First-principles data

We ran r²SCAN's harmonic phonons on NiZnF6 (R-3) and found that its fixed-lattice zero-point renormalisation (ZPR) of the bandgap using r2SCAN phonons is -448 meV and its fixed-cell band-gap renormalisation at 300 K using r2SCAN phonons is -592 meV.

We ran r²SCAN's harmonic phonons on ZnPbF6 (R-3) and found that its fixed-lattice zero-point renormalisation (ZPR) of the bandgap using r2SCAN phonons is -614 meV and its fixed-cell band-gap renormalisation at 300 K using r2SCAN phonons is -884 meV.